We ran rev-vdW-DF2 on the reaction CCHCHCHCHC* → 2 CHCHC* on Ru(10-15) and found that its transition-state C–C bond length for the bond being broken is 1.92 angstrom, its magnitude of the imaginary frequency at the transition state in the rigid-slab approximation is 470 1/cm, its q_Bader(ads) at the TS is -1.35 e and its ZPE difference between transition state and initial state is -0.06 eV.